Compound  Symmetry  Functional  Electron effective mass m* [m_0]
SrMg2Ti2O7  Imm2  mTASK  2.02